Simulation summary

We ran HSE06 on r2SCAN geometries on an O atom (bonded to 3 In and 1 Zn; 2.26 Å from the defect) at interstitial H (charge -1; as a hydroxyl; nearest metals Zn at 2.4 Å, Zn at 2.5 Å, Zn at 2.5 Å, Zn at 2.6 Å and In at 3.0 Å) in amorphous In-Zn oxide (In:Zn = 2:1) (remark: such values missed their lab check; a learned potential made the glass; it may ionize in a larger cell; metals trap two of the electrons, and in HSE06 such forms are almost never as stable as charge +1) and found that its quadrupole coupling C_Q of ¹⁷O is 4.89 MHz.

We ran rev-vdW-DF2//r2SCAN+rVV10 on HF-covered rutile GeO$_{2}$(110) (8.4 HF/nm², initially bare) (1.07 nm² cell) (remark: sensitive to the slab's thickness) and found that its shift of the vacuum level from the unmodified surface (against the potential deep in the slab) is -0.01 eV.

When a nearest-neighbor Hf$_\text{Si}$–Si$_\text{N}$ pair in β-silicon nitride (charge -2, spin 1/2, on the N site with 3 Si at a mean 1.74 Å, about C1 symmetry, nucleus: Si with 3 N at 1.75 to 1.87 Å and 1 Si at 2.46 Å, 2.46 Å from the atom with the most spin) is calculated with hybrid DFT (HSE06), the net spin on the atom (in its Voronoi cell) is 0.008 electrons, the net s spin on the atom (in its PAW sphere) is -0.001 electrons and the net p spin on the atom (in its PAW sphere) is -0.001 electrons.

When the reaction Co(tmeda)(CH3)Cl* + H* → Co(tmeda)Cl* + CH4* on Al/Co-terminated CoAl(110) (tmeda: tetramethylethylenediamine) is calculated with harmonic transition-state theory on optB88-vdW//rev-vdW-DF2 (remark: the same calculation in rev-vdW-DF2 missed its lab check on barriers; the path's real top is probably higher; only an estimate, as no saddle converged; further bonds break past the saddle), the log10 of the forward rate constant in s⁻¹ (200 °C, per site at unit coverages) is 2.1, the log10 of the forward rate constant in s⁻¹ (300 °C, per site at unit coverages) is 4.3, the log10 of the forward rate constant in s⁻¹ (400 °C, per site at unit coverages) is 5.8 and the log10 of the backward rate constant in s⁻¹ (300 °C, per site at unit coverages) is -3.2.

We ran DFT (r2SCAN) on S-decorated O vacancy near the interface of amorphous Al$_{2}$O$_{3}$ on amorphous InGaZnO$_{4}$ (5.1 Å into the amorphous Al2O3 from interface 1) (remark: one site in one model; the glass itself may hold the carrier; the passivant doesn't stay bonded at the defect; the defect moves or rebonds away from this site; includes a wider rearrangement of the stack; an unsure charge correction; the same calculation in HSE06 missed its lab check) and found that its transition level above valence band of amorphous InGaZnO4 (+6/+4) is 0.38 eV.

We ran r2SCAN + T-matrix and Boltzmann transport on a Fe$_\text{i}$ center in rhombohedral indium gallium zinc oxide (R3m, #160) (ordered model, charge +3, 5 unpaired electrons, no free-carrier scattering, 1e20 defects/cm³) (remark: this method missed its lab check on dopants that give free carriers; the defect's scattering is probably a little low; leaves out scattering by the defect's spin or reorientation; the real, disordered material conducts heat much less well) and found that its lattice thermal conductivity at 300 K (along c) is 12.9 W/(m K).

When an isolated Ru atom on Cu(111) precovered with 1/4 monolayer of Cl is calculated with r2SCAN+rVV10 (remark: the adatom is metastable, as it's lower once it enters or rearranges the surface; the added element's arrangement is assumed), the distance to the nearest Cl atom (at its lowest site) is 2.30 Å, the height above the clean surface's outermost atom (at its lowest site) is 0.10 Å, the Bader charge (at its lowest site) is 0.50 e and the magnitude of its Hirshfeld spin moment (at its lowest site) is 1.96 μB.

When an O atom (bonded to 3 Ga; 2.83 Å from the defect) at interstitial H (charge -1; as H on metal; nearest metals Zn at 1.7 Å, Ga at 1.7 Å, Zn at 2.7 Å, Zn at 3.0 Å and Zn at 3.1 Å) in a-GaZnO (Ga:Zn = 1:2) is calculated with HSE06 on r2SCAN geometries (remark: such values missed their lab check; a learned potential made the glass; usually not the lowest form at this charge), the quadrupole coupling C_Q of ¹⁷O is 4.53 MHz.

We ran hybrid DFT (HSE06) on a nearest-neighbor Be$_\text{Si}$–P$_\text{Si}$ pair in 4H-silicon carbide (4H polytype, charge 0, spin 1/2, on the hexagonal site of Si and the quasi-cubic site of Si, about C1 symmetry, nucleus: Si with 4 C at 1.86 to 1.90 Å, 1.86 Å from the atom with the most spin, the highest in isotropic coupling's size of 3 such) and found that its net spin on the atom (in its Voronoi cell) is 0.006 electrons, its net s spin on the atom (in its PAW sphere) is -0.003 electrons, its net p spin on the atom (in its PAW sphere) is -0.005 electrons and its net d spin on the atom (in its PAW sphere) is 0.010 electrons.

When the reaction Ni(Me-amd)2* → Ni(CH3NC(CH3)NCH2)(Me-amd)* + H* on Al/Ni-terminated NiAl(110) precovered with 1.8 CH3CH(CH2)CH3 per nm² (1.64 nm² cell, Me-amd: N,N'-dimethylacetamidinate) is calculated with harmonic transition-state theory on RPBE//rev-vdW-DF2 (remark: may be too fast, as any rise to the separated fragments isn't counted), the log10 of the forward rate constant in s⁻¹ (200 °C) is -2.0, the log10 of the forward rate constant in s⁻¹ (300 °C) is 0.6, the log10 of the forward rate constant in s⁻¹ (400 °C) is 2.4 and the log10 of the reaction probability per collision from the gas (300 °C, if the layer doesn't block it) is -14.9.

We ran hybrid DFT (HSE06) on a Co$_\text{Ge}$ center in diamond-cubic germanium (at the measured lattice, charge 0, spin 1/2, about C3v symmetry, nucleus: Ge with 1 Co at 2.35 Å and 3 Ge at 2.45 Å, 2.35 Å from the atom with the most spin) (remark: may be spin-contaminated) and found that its net spin on the atom (in its Voronoi cell) is 0.008 electrons, its net s spin on the atom (in its PAW sphere) is 0.007 electrons and its net p spin on the atom (in its PAW sphere) is -0.018 electrons.

We ran r2SCAN+rVV10 on a loss peak (mostly the C-H stretch of CH3 bonded to Ru and Si) in the infrared difference spectrum (after less before, reacting groups only, field normal to the surface, 20 cm-1 line width) of the step Cl* + SiMe3* → SiMe3Cl (earlier: SiMe3Cl dissociates at its bond to Cl) on uncovered (0001) face of ruthenium (1.0 nm² cell) (remark: such values missed their lab check in r2SCAN+rVV10; the product may have lower forms) and found that its harmonic wavenumber is 3022 cm-1.